Calculated properties

YAlTeO₆ (space group P312); a learned potential, quasi-harmonic to first order, on a structure that the potential relaxed and DFT didn't; thermal expansion coefficient along the c axis at 300 K from a machine-learned potential 4.4 10⁻⁶/K
tantalum trichloride (space group P6̄2m); r²SCAN+rVV10; calculated min. direct gap 0.88 eV
Ti₂Cu₂B₃ (space group Cmcm); DFT-r2SCAN; density 6.07 g/cm^3; energy relative to competing phases 32 meV/atom; atomisation energy per atom 5.82 eV atom⁻¹; total DOS at the Fermi energy 0.26 per eV per atom
ordered Tl₂Cd₀.₇₅Zn₂.₂₅Te₄ (space group P1); DFT-r2SCAN; density 6.98 g/cm^3; energy relative to competing phases 39 meV/atom; atomisation energy per atom 2.39 eV atom⁻¹
CsScBr₄ (space group P2₁/c); DFT-HSE06; calculated E_g 4.62 eV
Cr₅Si₃ (space group I4/mcm); DFT-r2SCAN; density 5.86 g/cm^3; energy relative to competing phases 26 meV/atom; atomisation energy per atom 4.12 eV atom⁻¹; total DOS at the Fermi energy 0.53 per eV per atom [lab value: density 5.864 g/cm³ (X-ray)]
Y₂ZnAs₄ (space group P4̄m2); DFT-PBEsol; density 6.21 g/cm^3; energy relative to competing phases 31 meV/atom; total DOS at the Fermi energy 0.26 per eV per atom
AlTa₂O₆ (space group P4₂/mnm); DFT-HSE06; calculated min. direct gap 1.54 eV
(022̄1)-oriented nitrogen trifluoride surface (space group R3c); r²SCAN+rVV10; E_surf 0.07 J m-2
GaGeSe (space group P3̄m1); r²SCAN+D4; net magnetization 0.00 Bohr magnetons per atom
PbLa₄Ti₄O₁₅ (space group P3̄c1); DFT-PBEsol; ε_inf 6.54; frequency of the softest optical mode at the Brillouin-zone center 43 cm^-1; wavenumber of the highest vibrational mode at the Brillouin zone center with TO–LO splitting 761 cm^-1; mean polar phonon frequency 108 cm^-1
Zr₃Ru₂CuIn₃ (space group P6̄2m); DFT-r2SCAN; modulus of rigidity 69 GPa; E 179 GPa